C10H22N2O4Zn [No. 15] / r2SCAN+rVV10 / E_f -0.39 eV per atom
BaCa2Se3 [P-3m1] / r2SCAN+rVV10 / E_f -2.32 eV per atom
rubidium lutetium manganese telluride (RbLuMnTe3) [No. 63] / r2SCAN+rVV10 / E_f -1.25 eV per atom
V-Ni-Ga compound VNiGa2 [No. 123] / r²SCAN / E_f -0.33 eV per atom
Mg2Rh9Ir [P4/mmm] / r²SCAN / E_f -0.14 eV per atom
AlB2-type BaGa2 [No. 191] / r²SCAN / E_f -0.58 eV per atom
Rh2FeAl [P4/mmm] / r²SCAN / E_f -0.70 eV per atom
L1₂-ordered Pt3Ag / r²SCAN / E_f 0.00 eV per atom
ruthenium boride (Ru3B) [No. 63] / r²SCAN / E_f -0.12 eV per atom
mercury antimonide (HgSb2) [No. 141] / r2SCAN+rVV10 / E_f 0.13 eV per atom
Sc4MgSb5 [Immm] / r2SCAN+rVV10 / E_f -0.93 eV per atom
C10H10CaO8S2 [No. 2] / r2SCAN+rVV10 / E_f -0.75 eV per atom
erbium copper phosphide (ErCuP2) [No. 62] / r²SCAN / E_f -1.00 eV per atom
hafnium carbide (Hf2C) [No. 166] / r²SCAN / E_f -0.74 eV per atom
rubidium cerium uranium telluride (Rb2CeUTe4) [No. 10] / r2SCAN+rVV10 / E_f -1.45 eV per atom
scandium niobium boride (Sc2NbB6) [No. 191] / r²SCAN / E_f -0.96 eV per atom
lanthanum indium oxide (LaInO3) [No. 167] / r²SCAN / E_f -2.76 eV per atom
calcium technetium oxide (CaTcO4) [No. 88] / r²SCAN / E_f -2.26 eV per atom
Sr-Ag-In compound Sr2Ag12In5 [No. 166] / r²SCAN / E_f -0.17 eV per atom
Ti3Zn2Al2 [Cmmm] / r²SCAN / E_f -0.36 eV per atom
Ni-Ir-Cu compound Ni4IrCu [No. 12] / r²SCAN / E_f 0.03 eV per atom
Zr-Co-Zn-Al compound ZrCoZnAl [No. 216] / r²SCAN / E_f -0.37 eV per atom
Rb2AcSbTe4 [P2/m] / r2SCAN+rVV10 / E_f -1.16 eV per atom
ordered Ba0.5Sr0.5GaGe [No. 194] / r²SCAN / E_f -0.64 eV per atom
francium dysprosium telluride (FrDyTe4) [No. 125] / r2SCAN+rVV10 / E_f -1.11 eV per atom
strontium calcium bromide (Sr2CaBr6) [No. 136] / r2SCAN+rVV10 / E_f -2.34 eV per atom
SrPd3Au2 [P6/mmm] / r²SCAN / E_f -0.52 eV per atom
VNi7Sb2As2 [No. 139] / r²SCAN / E_f -0.19 eV per atom
C10H12FNO3 [P21] / r2SCAN+rVV10 / E_f -0.40 eV per atom
copper magnesium manganese oxide (CuMgMn3O8) [No. 12] / r2SCAN+U / E_f -1.84 eV per atom
strontium copper hafnium oxide (SrCu3Hf4O12) [No. 204] / r2SCAN+U / E_f -2.89 eV per atom
protactinium ruthenium silicide (Pa2Ru3Si) [No. 166] / r²SCAN / E_f -0.72 eV per atom